* nickel(II) oxide in R3̄m, #166: hybrid DFT (HSE06) net moment 0.00 μB/atom